Computed values

formula  symmetry  system  measured  functional  remark  result
cubic sodium thioantimonate  -  +6.75% shear strain between [001] and [110]  -  GW (G₀W₀@PBE)  -  computed smallest valence-to-conduction band gap at the same k-point 3.368 eV
lithium cadmium chloride (Li₆CdCl₈)  Fm3̄m  -  -  LDA  -  electron effective mass 0.42 m₀
1T-HfS2  P-3m1  +2.4% biaxial strain in the (0001) plane  -  PBE+D3(BJ)  -  V/N 22.3 Å³ per atom
SiC₃  P4̄m2  +4.5% biaxial strain in the (001) plane  -  PBEsol  -  softest optical mode frequency at q = 0 (negative if unstable) 463.0 cm^-1; mean clamped-ion dielectric constant 7.248; direction-averaged n(0) 2.692
LaIr₅ intermetallic  P6/mmm  -  -  LDA  -  density of states within about 0.2 eV of the Fermi energy 1.297 states/eV per atom
chromium titanium tantalum carbide (CrTi₂TaC₄)  Cmmm  +2% uniaxial strain along [001], other dimensions held  -  PBE  -  magnetization M 0.00 μB per atom
Cu2GeO2  C2/c  -  -  PBEsol  -  volumetric mass density 6.216 g/cm³; nearest-neighbor distance averaged over all atoms 1.882 Å; a 7.605 Å; b-axis length 7.820 Å; unit-cell edge length c 5.406 Å; interaxial angle β in the conventional cell 129.6 °
scandium copper gallium oxide (ScCu₂GaO₄)  P3̄m1  -  -  MACE-MPA-0 (machine-learned potential)  -  V/N 12.4 Å³ per atom
simple cubic antimony  -  at 2 GPa  -  LDA  -  mean magnitude of the group velocity on the Fermi surface 16.13 10⁵ m/s
CdSiSe₂  P6̄m2  -  -  LDA+SOC  doubtful  density of states within about 0.2 eV of the Fermi energy 0.085 states/eV per atom
K2Nb4Cr2O13  C2/m  -  -  r²SCAN  -  maximum local spin moment 3.620 μB
tetragonal scheelite NaO₄I  -  -  a = 5.32, c = 11.93 Å (scheelite type), density = 4174 kg/m³, or 4.174 g/cm³ (tetragonal, 298 K)  PBE  -  a 5.433 Å; unit-cell edge length c 12.21 Å; volumetric mass density 3.943 g/cm³; nearest-neighbor distance averaged over all atoms 1.932 Å; shortest bond length from Na to its first coordination sphere 2.582 Å; maximum first-shell Na–neighbour separation r_max 2.649 Å
titanium niobium nitride (TiNbN₂)  C2/m  -  -  PBE  -  V/N 10.3 Å³ per atom
ordered MnAs₀.₂₅P₀.₇₅  P6̄m2  -  -  MACE-MPA-0 (machine-learned potential)  doubtful: it relaxed to a cell whose proportions differ from the given one's by over 8%  B0 71 GPa
MgCd2SeTe2  Cm  +3% uniaxial strain along [010]  -  r2SCAN+D4  -  V/N 32.3 Å³ per atom
Zn₅Ga₃ intermetallic  R3̄m  -  -  PBE  -  computed Eg 0.00 eV